According to rev-vdW-DF2, the reaction Ir(cyclo[CH2CHCHCHCHCH])(EtCp)* → Ir(EtCp)* + cyclo[CH2CHCHCHCHCH]* on Ir(211) (remark: close to its periodic image, so may depend on the cell's size; an earlier saddle may be higher) has an iridium-carbon distance in the activated complex (bond being broken) of 3.23 angstrom, an imaginary frequency of the transition state (magnitude, rigid slab) of 107 cm-1, a net charge on the adsorbate at the saddle point (Bader partitioning) of -0.13 e and a zero-point vibrational energy correction to the forward reaction barrier of -0.01 eV.